First-principles data

La3Ag2Zn2Si4 [Immm]; r2SCAN meta-GGA; modulus of elasticity in shear: 59 GPa; Young modulus: 144 GPa
Cd1 Mg1 P4 Si2 [I-4]; HSE06 with spin-orbit coupling where it matters, averaged at 300 K, over all directions; average hole effective mass (HSE06): 0.57 m₀
N8 Ta1 Ti7 [Fm-3m]; r2SCAN meta-GGA; mean atomic volume: 9.6 Å3/atom
Ag2 Ge1 Te4 Zn1 [I-4]; Boltzmann equation in r2SCAN+rVV10; ratio of coherence conductivity κc to total lattice thermal conductivity κL at 300 K (BTE with the r2SCAN functional): 7.37 %; anisotropy factor κ_lat(max)/κ_lat(min) at T = 300 K from the BTE with the r2SCAN meta-GGA: 1.06; minimum over directions of the lattice thermal conductivity κl at 300 K from r2SCAN Boltzmann transport: 1.18 W/mK; r2SCAN BTE mode-averaged phonon linewidth normalized by frequency at 300 K: 3.97 %; lattice thermal conductivity (κxx + κyy + κzz)/3 at 300 K (r2SCAN, BTE): 1.23 W/mK
Ga2 Sb2 Sc5 [Cmce]; r2SCAN meta-GGA; bulk modulus: 77 GPa
K2HgSe2 [I4/mmm], temperature: 300, mass of: K, mass: 133.0; Boltzmann equation in the hybrid HSE06, with K's mass set to 133; average κL at 300 K (HSE06 BTE, one element's mass modified): 0.87 W/mK; lattice thermal conductivity along the most conductive direction at 300 K from the Boltzmann transport equation (HSE06, atomic mass of one element changed): 0.91 W/mK; smallest eigenvalue of κ_lat (HSE06, phonon BTE, T = 300 K, one element's mass altered): 0.79 W/mK; ratio of maximum to minimum directional lattice thermal conductivity at 300 K from the Boltzmann transport equation with HSE06 and a modified atomic mass for one element: 1.15; mean lattice thermal conductivity κl at 300 K from HSE06 Boltzmann transport, with all elements monoisotopic and one assigned a different mass: 0.87 W/mK; mean relative phonon linewidth at 300 K (BTE, HSE06, one element's mass changed): 5.38 %
Ca2 Nd1 O6 Ta1 [Pc]; r2SCAN meta-GGA; mean atomic volume: 13.4 Å3/atom
Co1 Mn8 [I4/mmm]; r2SCAN+rVV10; ρ: 6.62 g/cm³; formation energy ΔEcp relative to the most competing phases: 35 meV per atom; energy of cohesion: 3.67 eV per atom; DOS(EF): 0.73 per eV per atom
Sb1 Sc3 Se2 [C2/c], (131) surface; r2SCAN meta-GGA; surface energy σ: 0.47 J m-2
orthorhombic BaGe2; HSE06 hybrid DFT; theoretical minimum direct energy gap: 1.07 eV [measured: band gap 1.0 eV (orthorhombic)]
Ga1 La1 Se2 [Pm]; r2SCAN's bands fitted to HSE06's (with spin-orbit coupling); E_CBM − E_VBM of the bands used (HSE06+SOC): 0.96 eV
Ca1 F4 Sn1 [P4/nmm]; HSE06 hybrid DFT; theoretical E_gap: 4.47 eV
N3 P1 Th3 [R3m], temperature: 600, bands: hse06, doping: 19; Boltzmann transport at a constant relaxation time (r2SCAN's bands fitted to HSE06's, with spin-orbit coupling); thermopower at n = 10¹⁹ cm⁻³ and T = 600 K within the constant scattering time approximation: -474 μV/K; electron inertial (conductivity) effective mass at 600 K for n = 10¹⁹ cm⁻³: 1.03 m₀; Fermi surface complexity factor at an electron concentration of 10¹⁹ cm⁻³ and 600 K: 2.7; peak thermoelectric power factor (PF) for electrons at 600 K with a constant relaxation time of 10 fs: 34.5 μW/(cm K²); maximum n-type power factor along the best axis at 600 K (τ = 10 fs): 44.2 μW/(cm K²); thermoelectric power factor (PF) anisotropy ratio, best/worst axis, with electron doping optimized for the best axis (T = 600 K): 2.9
AgAlSeS [Cc]; r2SCAN meta-GGA; magnetization M: 0.00 Bohr magnetons per atom
Al1 C4 Ta3 [Pm-3m]; r2SCAN meta-GGA; modulus of elasticity in shear: 225 GPa; Young modulus: 545 GPa
As1 Cu1 In2 S2 [I-4m2]; HSE06 hybrid DFT; magnetization M: 0.00 Bohr magnetons per atom
A15 Mo3Ir; DFT (PBEsol); bulk modulus: 306 GPa
Be1 Mo2 [I4/mcm], (301) surface; r2SCAN meta-GGA; electron work function: 4.14 eV
Bi1 Ca2 Mn1 O6 [Cmc2_1]; HSE06 hybrid DFT; cutoff MFP giving half of the total lattice thermal conductivity at 300 K by the BTE with the HSE06 hybrid functional: 16.8 nm; four-phonon scattering fraction for heat-carrying phonons at 300 K (BTE, HSE06): 16.0 %
Hf1 O1 Ti2 [Cmmm]; r2SCAN meta-GGA; ρph(300 K) along the best-conducting direction (r2SCAN): 15.05 uOhm cm
O3 Pr1 V1 [P2_1/c]; r2SCAN+DMFT at 600 K with no U on the anions (remark: as a metal, which may be false; 4f levels left out); reflectance at a wavelength of 633 nm from dynamical mean-field theory: 14 %; paramagnetic band gap in the DMFT optical calculation: 0.0 eV
Al2 B2 Mn3 [Cmmm]; revTPSS; formation energy from the elements: -0.44 eV per atom
Cu2 Si1 Te3 [Cc]; r2SCANh; theoretical E_gap: 0.94 eV
Mg2 Pd3 Sb1 [P-3m1], (01-12) surface; r2SCAN meta-GGA; electron work function: 4.25 eV